lithium ditungstate [No. 2], +1% isotropic strain within the (001) plane by GLLB-SC (remark: doubtful) => harmonic mean of the directional hole effective masses 5.345 m₀
platinum disulfide, sheet by r2SCAN meta-GGA (remark: doubtful) => harmonic mean of the directional hole effective masses 0.786 m₀
In2AlGaO6 [R-3], at 15 GPa by DFT (PBEsol) => harmonic mean of the directional hole effective masses 1.425 m₀
ordered AgCl$_{0.5}$I$_{0.5}$ [No. 166] by DFT-LDA (remark: doubtful: the gap is so narrow that the bands may be inverted) => harmonic mean of the directional hole effective masses 0.371 m₀
HgCd$_2$MgTe$_4$ [No. 8], uniaxial strain ∥ [001]: -2.4% by PBE+D3(BJ) => harmonic mean of the directional hole effective masses 0.173 m₀
ZrO2 [Pca21], -3% biaxial strain in the (001) plane by r2SCAN+rVV10 (remark: doubtful) => harmonic mean of the directional hole effective masses 1.545 m₀
lanthanum yttrium oxide [No. 156], uniaxial strain ∥ [1$\bar{1}$00]: -2.25% by DFT (PBE) (remark: doubtful) => harmonic mean of the directional hole effective masses 1.171 m₀
Cd$_6$Se$_5$Te [No. 8] by r2SCAN meta-GGA => harmonic mean of the directional hole effective masses 0.290 m₀